First-principles data

## La2AgSi2 [C2/m]
PET-OMAD-S (machine-learned potential) results
mean atomic volume: 23 A^3/atom

## V5Al [C2/m], titanium atom occupying a vanadium lattice site (site 2 of 3), 1 in 20
r2SCAN+SOC results
electronic DOS in a window of about ±0.4 eV centered on the Fermi energy: 1.017 states/eV per atom

## FeNb2S6, selenium atom occupying a sulfur lattice site (site 1 of 3) in a sheet, 1 in 18
HSEsol results
net spin magnetic moment per cell: 7.997 Bohr magnetons
largest atomic spin magnetic moment: 2.997 Bohr magnetons

## LiNi2IO6 [R3], neutral nickel vacancy (site 1 of 2), 40-atom cell
PBEsol results
remark: doubtful
net spin magnetic moment per cell: 0.217 Bohr magnetons
largest atomic spin magnetic moment: 1.371 Bohr magnetons